DFT (PBEsol) run on hexagonal Cs2CdZnP2 [P-6m2] finished: hole mass (harmonic mean over directions) = 0.148 m_e
TM run on BeGeN2 [I-42d] finished: hole mass (harmonic mean over directions) = 0.546 m_e
r2SCAN meta-GGA run on rhombohedral Mg4OTe3 [R3m] finished: hole mass (harmonic mean over directions) = 0.460 m_e
AM05 run on Ba2Ca2SiGeS8 [Pm] finished: hole mass (harmonic mean over directions) = 0.850 m_e
PBEsol+D3 run on monoclinic ZnCd3STe3 [Cm] finished: hole mass (harmonic mean over directions) = 0.193 m_e, energy of mixing from Zn4STe3 and Cd4STe3 in the I-42m structure = 0.584 meV/atom
r2SCAN meta-GGA run on tetragonal Mg2In2BrCl5 [I4/mmm] finished: hole mass (harmonic mean over directions) = 0.771 m_e, highest zone-centre vibration of the computed cell = 289.8 cm⁻¹
DFT (PBEsol) run on monoclinic Ba4Au2AsP [P2/m] (remark: doubtful) finished: hole mass (harmonic mean over directions) = 0.775 m_e
DFT-LDA run on orthorhombic Bi4S4Br2ICl [Fmm2] finished: hole mass (harmonic mean over directions) = 0.511 m_e
HSEsol run on monoclinic SrH4O2BrCl [Cm] (remark: doubtful) finished: hole mass (harmonic mean over directions) = 2.515 m_e
r²SCAN+D3(BJ) run on trigonal SrSnSeO6 [P312] (remark: doubtful) finished: hole mass (harmonic mean over directions) = 4.617 m_e
DFT (PBEsol) run on Rb2AuBr [R-3m] (remark: doubtful) finished: hole mass (harmonic mean over directions) = 3.260 m_e
r2SCAN meta-GGA run on ScAsO4 [I41/a] finished: hole mass (harmonic mean over directions) = 1.696 m_e, highest zone-centre vibration of the computed cell = 817.1 cm⁻¹